Calculated properties

Formula, Space group, Theory, Formation energy per atom [eV/atom]
CsSbP2, "Fd-3m, cubic", DFT-LDA, 0.5
Pd2NI, "P42, tetragonal", PET-MAD-S 1.6 (machine-learned potential), 0.4